Computed values

[DFT-HSE06] polar orthorhombic (Pca21) Hf0.5Zr0.5O2 with Sr on 3.12% of the cation sites and Ta on 6.25% of the cation sites, at zero stress, single quasirandom Zr15Hf14Ta2SrO64 supercell without domain walls, tensor axes: 1 long axis, 3 along P (P = 0 in fluorite) (remark: not checked against measurements): 33 component of the piezoelectric stress tensor e = -1.35 C m⁻², 31 component of the piezoelectric stress tensor e = -2.14 C m⁻², 32 component of the piezoelectric stress tensor e = -1.61 C m⁻², 15 component of the piezoelectric stress tensor e = -0.30 C m⁻², 24 component of the piezoelectric stress tensor e = 0.66 C m⁻²
[DFT-r2SCAN] polar orthorhombic (Pca21) HfO2 with Ca on 3.12% of the cation sites and Ta on 6.25% of the cation sites, at zero stress, single quasirandom Hf29Ta2CaO64 supercell without domain walls, tensor axes: 1 long axis, 3 along P (P = 0 in fluorite) (remark: not checked against measurements): 33 component of the piezoelectric stress tensor e = -1.25 C m⁻², 31 component of the piezoelectric stress tensor e = -1.94 C m⁻², 32 component of the piezoelectric stress tensor e = -1.46 C m⁻², 15 component of the piezoelectric stress tensor e = -0.29 C m⁻², 24 component of the piezoelectric stress tensor e = 0.66 C m⁻²
[DFT-HSE06] polar orthorhombic Pca2_1 phase of ZrO2 with 12.5% of its cations replaced by Al clustered on neighbouring sites and 3.12% of its O sites vacant for charge compensation, zero stress, Zr28Al4O62 supercell, single domain, axis 1 ∥ long axis, axis 3 ∥ P (fluorite reference) (remark: not checked against measurements): 33 component of the piezoelectric stress tensor e = -1.88 C m⁻², 31 component of the piezoelectric stress tensor e = -1.45 C m⁻², 32 component of the piezoelectric stress tensor e = -1.98 C m⁻², 15 component of the piezoelectric stress tensor e = -0.11 C m⁻², 24 component of the piezoelectric stress tensor e = 0.54 C m⁻²
[DFT (LDA)] polar orthorhombic (Pca21) HfO2 with La on 9.38% of the cation sites and V on 9.38% of the cation sites, at zero stress, single quasirandom Hf26La3V3O64 supercell without domain walls, tensor axes: 1 long axis, 3 along P (P = 0 in fluorite) (remark: not checked against measurements): 33 component of the piezoelectric stress tensor e = -2.68 C m⁻², 31 component of the piezoelectric stress tensor e = -5.25 C m⁻², 32 component of the piezoelectric stress tensor e = -3.08 C m⁻², 15 component of the piezoelectric stress tensor e = -0.56 C m⁻², 24 component of the piezoelectric stress tensor e = 0.69 C m⁻²